With r²SCAN+rVV10, we obtain for IrPd5Te12 (#12) a states at Fermi level with spin-orbit coupling of 0.39 per eV per atom.